DFT results

- B substituting for Si at the Σ9 (221)[1-10] symmetric tilt grain boundary in diamond-cubic Si, substituting on the most compressed Si site, charge 0, one solute atom per 1.33 nm²: r2SCAN meta-GGA (remark: not checked against measurements; its zero is rough, as the thin grains aren't like the bulk; a carrier is delocalized, so it depends on the cell's size) E$_{seg}$ vs. substitutional solute in bulk Si (E$_{seg}$ < 0: segregation favored) -0.19 eV